First-principles data

ωB97M-V//ωB97X-D3(BJ) gives gaseous HfF2(NMe2) (name: (dimethylamido)difluorohafnium) a Hf 5d AO contribution to the ionized MO (vertical ionization) of 52 %, a Hf 6s AO contribution to the ionized MO (vertical ionization) of 42 %, a hole-orbital weight outside the occupied free-atom shells (vertical ionization) of 5 % and a root-mean-square (RMS) radius of the orbital from which the electron is removed in vertical ionization of 1.7 angstrom.